Simulation summary

Crystal, Theory, Remark, Grain boundary energy [J/m^2], Excess volume per unit area [Å]
Σ21 (4-21)[11-2] symmetric tilt grain boundary in fcc Cu, r2SCAN, this method missed its lab check, 0.874, 0.24